With r2SCAN meta-GGA, we obtain for CuSn₂SeS₃ (R3̄m) a field gradient Vzz (S) of -1.43 ×10²¹ V/m², a field gradient's asymmetry (S) of 0.93, a quadrupole coupling size (S) of 2.40 MHz and a highest NQR line (S) of 1.36 MHz.

With r2SCAN meta-GGA, we obtain for Cs₂Pt(CN)₄Cl₂ (C2/c) a field gradient Vzz (Cs) of 5.13 ×10²¹ V/m², a field gradient's asymmetry (Cs) of 0.95, a quadrupole coupling size (Cs) of 0.426 MHz, a highest NQR line (Cs) of 0.082 MHz, a field gradient Vzz (Cl) of 31.6 ×10²¹ V/m² and a field gradient's asymmetry (Cl) of 0.04.

Calculations on W₇Mo (R3̄m) with r2SCAN meta-GGA yield a field gradient Vzz (Mo) of 0.83 ×10²¹ V/m², a field gradient's asymmetry (Mo) of 0.00, a quadrupole coupling size (Mo) of 0.443 MHz and a highest NQR line (Mo) of 0.133 MHz.

With r2SCAN+rVV10, we obtain for PCl₃ (phosphorus trichloride) (Pnma) a field gradient Vzz (P) of -11.4 ×10²¹ V/m² and a field gradient's asymmetry (P) of 0.01.

Calculations on Zr₅Mn₄Al (Pmmm) with r2SCAN meta-GGA yield a field gradient Vzz (Al) of -2.12 ×10²¹ V/m², a field gradient's asymmetry (Al) of 0.39, a quadrupole coupling size (Al) of 7.53 MHz and a highest NQR line (Al) of 2.20 MHz.

Calculations on AgBi2TeO8 (C2/m) with r2SCAN meta-GGA yield a field gradient Vzz (Ag) of -4.56 ×10²¹ V/m², a field gradient's asymmetry (Ag) of 0.55, a field gradient Vzz (Bi) of -14.7 ×10²¹ V/m², a field gradient's asymmetry (Bi) of 0.53, a quadrupole coupling size (Bi) of 150 MHz and a highest NQR line (Bi) of 24.4 MHz.

With r2SCAN+rVV10, we obtain for BaSr₂GaO (P4/mmm) a field gradient Vzz (Ba) of -9.17 ×10²¹ V/m², a field gradient's asymmetry (Ba) of 0.47, a quadrupole coupling size (Ba) of 52.4 MHz, a highest NQR line (Ba) of 27.1 MHz, a field gradient Vzz (Sr) of -10.2 ×10²¹ V/m² and a field gradient's asymmetry (Sr) of 0.08.

With r2SCAN+U, we obtain for Eu₂Cr₂O₇ (C2/m) a field gradient Vzz (Cr) of 1.31 ×10²¹ V/m², a field gradient's asymmetry (Cr) of 0.34, a quadrupole coupling size (Cr) of 4.75 MHz and a highest NQR line (Cr) of 2.42 MHz.

With r2SCAN+U, we obtain for BaMnF₄ (barium manganese fluoride) (Cmc2₁) a field gradient Vzz (Ba) of 13.9 ×10²¹ V/m², a field gradient's asymmetry (Ba) of 0.28, a quadrupole coupling size (Ba) of 79.6 MHz, a highest NQR line (Ba) of 40.3 MHz, a field gradient Vzz (Mn) of -1.27 ×10²¹ V/m² and a field gradient's asymmetry (Mn) of 0.25.

With r2SCAN meta-GGA, we obtain for FeRh₂Ir (Cm) a field gradient Vzz (Fe) of 1.20 ×10²¹ V/m² and a field gradient's asymmetry (Fe) of 0.69.

Calculations on Rb3NaNp2Se6 (C2/m) with r2SCAN+rVV10 yield a field gradient Vzz (Na) of 0.31 ×10²¹ V/m², a field gradient's asymmetry (Na) of 0.40, a quadrupole coupling size (Na) of 0.782 MHz and a highest NQR line (Na) of 0.401 MHz.

With r2SCAN meta-GGA, we obtain for Y₉Mg₃C₂ (P3̄m1) a field gradient Vzz (C) of 0.08 ×10²¹ V/m² and a field gradient's asymmetry (C) of 0.00.

Calculations on NaAg2Cl5 (Cmcm) with r2SCAN+rVV10 yield a field gradient Vzz (Na) of -0.91 ×10²¹ V/m², a field gradient's asymmetry (Na) of 0.05, a quadrupole coupling size (Na) of 2.28 MHz, a highest NQR line (Na) of 1.14 MHz, a field gradient Vzz (Ag) of -7.58 ×10²¹ V/m² and a field gradient's asymmetry (Ag) of 0.58.

With r2SCAN+rVV10, we obtain for CsInGa₂I₈ (R3̄) a field gradient Vzz (Cs) of -1.99 ×10²¹ V/m², a field gradient's asymmetry (Cs) of 0.00, a quadrupole coupling size (Cs) of 0.165 MHz, a highest NQR line (Cs) of 0.035 MHz, a field gradient Vzz (In) of -0.36 ×10²¹ V/m² and a field gradient's asymmetry (In) of 0.00.

With r2SCAN meta-GGA, we obtain for SrIrF6 (R-3) a field gradient Vzz (Sr) of -0.83 ×10²¹ V/m², a field gradient's asymmetry (Sr) of 0.00, a quadrupole coupling size (Sr) of 6.12 MHz, a highest NQR line (Sr) of 1.02 MHz, a field gradient Vzz (F) of 16.5 ×10²¹ V/m² and a field gradient's asymmetry (F) of 0.20.

With r2SCAN+rVV10, we obtain for BaLaInSe₄ (P2₁/m) a field gradient Vzz (Ba) of -6.33 ×10²¹ V/m², a field gradient's asymmetry (Ba) of 0.15, a quadrupole coupling size (Ba) of 36.1 MHz, a highest NQR line (Ba) of 18.1 MHz, a field gradient Vzz (La) of -10.3 ×10²¹ V/m² and a field gradient's asymmetry (La) of 0.98.

With r2SCAN meta-GGA, we obtain for LiSrInF₆ (P312) a field gradient Vzz (Li) of -0.056 ×10²¹ V/m², a field gradient's asymmetry (Li) of 0.00, a quadrupole coupling size (Li) of 0.054 MHz, a highest NQR line (Li) of 0.027 MHz, a field gradient Vzz (Sr) of -2.85 ×10²¹ V/m² and a field gradient's asymmetry (Sr) of 0.00.

With r2SCAN+U, we obtain for K₂Mn₂(P₂O₇)F₂ (Pbcn) a field gradient Vzz (F) of -3.39 ×10²¹ V/m² and a field gradient's asymmetry (F) of 0.89.

With r2SCAN meta-GGA, we obtain for Rh₂Zn₂Ga (P4/mbm) a field gradient Vzz (Ga) of 17.9 ×10²¹ V/m², a field gradient's asymmetry (Ga) of 0.00, a quadrupole coupling size (Ga) of 74.0 MHz and a highest NQR line (Ga) of 37.0 MHz.

Calculations on AgNiAlF₆ (P3̄1c) with r2SCAN+U yield a field gradient Vzz (Al) of 0.30 ×10²¹ V/m², a field gradient's asymmetry (Al) of 0.00, a quadrupole coupling size (Al) of 1.06 MHz, a highest NQR line (Al) of 0.318 MHz, a field gradient Vzz (F) of -7.09 ×10²¹ V/m² and a field gradient's asymmetry (F) of 0.48.

With r2SCAN meta-GGA, we obtain for ScZr (Pnma) a field gradient Vzz (Sc) of 1.67 ×10²¹ V/m², a field gradient's asymmetry (Sc) of 0.65, a quadrupole coupling size (Sc) of 8.88 MHz, a highest NQR line (Sc) of 1.82 MHz, a field gradient Vzz (Zr) of 5.48 ×10²¹ V/m² and a field gradient's asymmetry (Zr) of 0.86.

Calculations on RbAgMg2Br6 (C2/c) with r2SCAN+rVV10 yield a field gradient Vzz (Rb) of -2.97 ×10²¹ V/m², a field gradient's asymmetry (Rb) of 0.12, a quadrupole coupling size (Rb) of 9.57 MHz, a highest NQR line (Rb) of 4.80 MHz, a field gradient Vzz (Ag) of -6.15 ×10²¹ V/m² and a field gradient's asymmetry (Ag) of 0.02.

Calculations on Sr₃O₂(AsO₄) (Cmc2₁) with r2SCAN meta-GGA yield a field gradient Vzz (As) of -0.82 ×10²¹ V/m², a field gradient's asymmetry (As) of 0.59, a quadrupole coupling size (As) of 6.17 MHz and a highest NQR line (As) of 3.26 MHz.

With r2SCAN meta-GGA, we obtain for Ba₂InPaO₆ (Fm3̄m) a field gradient Vzz (Ba) of 0.00 ×10²¹ V/m², a field gradient Vzz (In) of 0.00 ×10²¹ V/m², a field gradient Vzz (Pa) of 0.00 ×10²¹ V/m², a field gradient Vzz (O) of 1.60 ×10²¹ V/m², a field gradient's asymmetry (O) of 0.00 and a quadrupole coupling size (O) of 0.991 MHz.